Computed values

- Li₃LaSm₂Se₆ (C2/m, No. 12): DFT-r2SCAN (remark: 4f levels left out) distance to the convex hull 12 meV/atom, ρ 5.20 g/cm³
- Pt₃AlSi₅ (C2/c, No. 15): DFT-r2SCAN Drude plasma frequency 4.92 eV, RMS Fermi velocity 10.1 ×10⁵ m/s, ρλ 21.4 ×10⁻¹⁶ Ω m², lowest free-carrier plasma energy 4.73 eV, maximum plasma frequency 5.02 eV, ρλ along the most favorable axis 20.7 ×10⁻¹⁶ Ω m²
- HfNb₃Cr₈ (P3m1, No. 156): DFT-r2SCAN density of states at the Fermi level 0.58 per eV per atom
- KCe₂Ag₃S₆ (C2/m, No. 12): r2SCAN+rVV10 VB1–VB2 splitting 0.06 eV
- Na4CrO4 (P-1): r2SCAN+U net spin moment 0.2 Bohr magnetons per atom
- RbLiLa₂Se₄ (Cmcm, No. 63): r2SCAN+rVV10 CBM effective mass 0.72 mₑ
- CuHgPO₄ (C2/m, No. 12): r2SCAN shifted to the HSE06 gap direct optical absorption onset E_onset at 1 μm⁻¹ 3.80 eV, calculated absorption onset energy minus bandgap 0.02 eV, direct optical absorption onset E_onset at 10 μm⁻¹ 3.87 eV, α at 589 nm (direct transitions only) 0.00 per μm, ideal solar cell efficiency η (thickness L = 0.5 μm, direct absorption) 0.2 %
- ScPd₆Au₅ (Immm, No. 71): DFT-r2SCAN d_NN(Pd–Au) 2.78 Å, d_NN(Sc–Pd) 2.78 Å
- HfNbCr (Imma, No. 74): DFT-r2SCAN average Bader charge of Hf 1.10 e, average Bader charge of Nb -0.54 e, average Bader charge of Cr -0.56 e
- TiNbAl₂ (I4̄m2, No. 119): DFT-r2SCAN interband contribution to ε_2 at 3 eV 16, interband contribution to ε_2 at 5 eV 7.3
- Zr₃O (R3̄c, No. 167): DFT-r2SCAN mean Bader atomic volume of zirconium 20.6 Å3, mean Bader atomic volume of oxygen 10.2 Å3
- CaIr₂Zn₂B (P4/mmm, No. 123): DFT-r2SCAN mean imaginary dielectric constant ε₂ due to interband transitions at wavelengths of 800 to 2500 nm 14
- TiNb2Zn (P4/mmm): DFT-r2SCAN mean Bader atomic volume of titanium 11.6 Å3, mean Bader atomic volume of niobium 18.6 Å3, mean Bader atomic volume of zinc 17.7 Å3
- K3Na2InO4 (P21/c): DFT-r2SCAN VB1–VB2 splitting 0.00 eV
- NbFe₄Ag (F4̄3m, No. 216): DFT-r2SCAN electric field gradient (EFG) V_zz at niobium nuclei 0.00 ×10²¹ V/m², electric field gradient (EFG) V_zz at iron nuclei -7.91 ×10²¹ V/m², Fe-site field-gradient asymmetry parameter 0.00, electric field gradient (EFG) V_zz at silver nuclei 0.00 ×10²¹ V/m²
- Zr₆N (P3̄1m, No. 162): DFT-r2SCAN (remark: metallic, and in good metals electrons carry most of the heat) carrier thermal conductivity at 300 K according to the Wiedemann–Franz law 8.1 W m⁻¹ K⁻¹, B/G 1.97, longitudinal wave velocity 5.40 km/s, shear-wave speed c_s 2.97 km/s, average sound velocity 3.31 km/s, Debye temperature (Θ_D) 359 K, minimum lattice thermal conductivity 0.84 W m⁻¹ K⁻¹